{"formula": "the reaction CH3N(C)CH2CNCH* → CH3N(C)CH2CNC* + H* on Ni(111)", "xc": "harmonic transition-state theory on optB88-vdW//rev-vdW-DF2", "remark": "the same calculation in rev-vdW-DF2 missed its lab check on barriers", "log10 of the rate constant of the forward reaction in s⁻¹ at 200 °C": 8.2, "log10 of the rate constant of the forward reaction in s⁻¹ at 300 °C": 9.1, "log10 of the rate constant of the forward reaction in s⁻¹ at 400 °C": 9.7, "log10 of the reverse rate coefficient in s⁻¹ per surface site at 300 °C, for unit coverages of the reacting species": 7.0}